Calculated properties

dissociation of adsorbed Cu(hfac)(cod) into adsorbed Cu(cyclo[CCH2CH2CHCHCH2CH2CH])(hfac) and adsorbed H on Al-terminated θ-CuAl2(001) carrying 3.8 preadsorbed C2H5 per nm², 1.83 nm² cell, cod: 1,5-cyclooctadiene, hfac: hexafluoroacetylacetonate; optB88-vdW//rev-vdW-DF2 (remark: the same calculation in rev-vdW-DF2 missed its lab check on clean surfaces' barriers; the barrier may be too high, as the path starts above the reactants' lowest state; the surface itself rearranges; the layer rearranges into a higher form than its reference, and a lower one may exist; the clean surface was searched harder than the layer; it binds differently on the clean surface); transition-state energy relative to that on the clean surface, both referenced to the gas phase: 0.54 eV